{"formula": "wurtzite-type CoO(0001) surface with a bridging OH coverage of 5.7 nm⁻² (model of the native oxide of Co)", "case": "reaction Mo(C6H6)2 → Mo(C6H6)* + C6H6, 1.40 nm² cell", "xc": "HSE06-D3(BJ)//r2SCAN+rVV10", "remark": "not checked against measurements", "desorption energy of the gaseous product [eV]": 0.06}